{"compound": "orthorhombic V₄AuGa", "space_group": "Cmmm, no. 65", "method": "r²SCAN", "maximum spin moment within an atomic sphere [μB]": 1.41}
{"compound": "monoclinic Gd(SH)₂Br", "space_group": "P2₁/m, no. 11", "method": "r2SCAN+rVV10", "gadolinium site moment [μB]": 6.99}